{"formula": "unsupported 6-cation-layer HfO2 (-111) slab cleaved from the monoclinic P21/c phase", "case": "unpassivated, 44 Å² cell containing 2 In_Hf and 1 oxygen vacancy, dopants in the second cation layer from the surface", "xc": "LDA on r²SCAN+rVV10 geometries", "remark": "the same calculation in r2SCAN+rVV10 missed its lab check; includes a move of the O vacancy to the surface", "segregation energy of In from the film's middle, negative if favorable [eV per In]": -0.343}
{"formula": "6-cation-layer rutile (P42/mnm) TiO2(110) slab in vacuum", "case": "2×1, no adsorbates, 2 In_Ti + 1 V_O / 38 Å², dopants in the outermost cation layer", "xc": "one-shot HSE06 on r²SCAN+rVV10 orbitals and geometries", "remark": "the same calculation in r2SCAN+rVV10 missed its lab check", "segregation energy of In from the film's middle, negative if favorable [eV per In]": -0.346}